Computed values

A Se-on-P substitution (next to 3 Ta and 3 W) in Ta$_{2}$WVP$_{4}$ (P3m1, no. 156) (doped with 6.25% selenium) was studied in DFT (PBEsol), where its density of states within about 0.4 eV of the Fermi energy equals 0.348 states/eV per atom.

Within RPBE, the neutral Si self-interstitial in SnSi$_{5}$Ge$_{6}$ (Pmm2, no. 25) (24-atom cell, μ$_{i}$ = μ$_{i}$(pure element)) (remark: doubtful) is found to have an E$_{f}$ of 3.13 eV.

Within optB88-vdW, Zr$_{2}$Ir(101) surface (I4/mcm, no. 140) (4.3 Å thick film) is found to have a surface energy γ of 1.98 J/m2.

Within DFT (PBEsol), LaSbTe(100) surface (P4/nmm, no. 129) (6.5 Å thick film) is found to have a vacuum work function of 4.30 eV.